Simulation summary

When the Sc2S3 (010) surface (No. 12) (10.9 Å thick film) is calculated with vdW-DF-cx, the conduction band minimum below the vacuum level is 4.01 eV. When the Y2O2Te (100) surface (No. 139) (3.9 Å thick film) is calculated with DFT-HSE06, the calculated minimum direct energy gap is 2.032 eV.